First-principles data

CdLiNaO2 (space group C2/m) by MACE-MPA-0 (machine-learned potential) (remark: without LO-TO splitting) → top optical phonon 519 cm⁻¹
Ge4S2SeTe (space group Cm) by DFT-LDA → shear modulus (Hill average) 24.96 GPa, Young's modulus (Hill average) 64.10 GPa, Poisson's ratio (Hill average) 0.284, longitudinal speed of sound in a polycrystal 3.907 km/s, transverse speed of sound in a polycrystal 2.146 km/s
Al2AsBi3In2 (space group Pmm2) by r2SCAN+D3(BJ) (remark: doubtful: it includes the strain energy of another functional's geometry) → energy of formation -0.1 eV per atom
P2YZr (space group P4/mmm) by MACE-MPA-0 (machine-learned potential) → energy of formation -1.5 eV per atom
AuCa2Pt (space group Amm2) by HSE (remark: doubtful: it includes the strain energy of another functional's geometry) → energy of formation -0.8 eV per atom
KRbSe (space group F-43m) by BEEF-vdW → shear modulus (Hill average) 6.99 GPa, Young's modulus (Hill average) 18.02 GPa, elastic constant C11 25.78 GPa, elastic constant C12 8.37 GPa, elastic constant C44 6.04 GPa
Pt5Rh (space group Cmmm), (010)-plane biaxial strain: +3% by HSE → lowest optical phonon at the zone centre (negative if imaginary) 102.3 cm⁻¹
InLaMgSr (space group F-43m) by GGA-PBEsol → lowest optical phonon at the zone centre (negative if imaginary) 90.29 cm⁻¹, electron-phonon coupling constant λ 0.236, electrons' mean free path at 300 K 9.026 nm